DFT results

the InPd2Y2 (100) surface [#127] (film 7.7 angstroms in thickness) was studied in GGA-PBEsol, where its surface energy equals 1.47 J/m2.
the HKNaP (11-20) surface [#156] (film 9.9 angstroms in thickness) was studied in r²SCAN+D3(BJ)-ATM, where its surface energy equals 0.55 J/m2.